Crystal & Space group & Functional & Remark & Highest phonon wavenumber at q = 0 (without LO–TO splitting) [cm-1] \\
\hline
Nb$_7$Ge & No. 139 & PET-OMat-S (machine-learned potential) & without LO-TO splitting & 215 \\
MnBPb & No. 11 & PET-OMat-S (machine-learned potential) & without LO-TO splitting & 988 \\